Calculated properties

cubic strontium fluoride (No. 225)
functional: r2SCAN
electronic permittivity: 2.16
lowest optical vibration: 221 cm⁻¹
top vibration frequency: 388 cm⁻¹
experiment: electronic permittivity = 2.08 (square of refractive index, labelled sodium D line)

zinc hexafluorotitanate (No. 225)
functional: r2SCAN
electronic permittivity: 2.37
lowest optical vibration at Γ: -44 cm⁻¹
highest vibration at Γ, with the longitudinal shift: 722 cm⁻¹

NiSi5P4 (I-4)
functional: r2SCAN
electronic permittivity: 16.11

rhombohedral LiBaIrH6 (R3m)
functional: r2SCAN
electronic permittivity: 3.54
lowest optical vibration at Γ: 93 cm⁻¹
highest vibration at Γ, with the longitudinal shift: 2072 cm⁻¹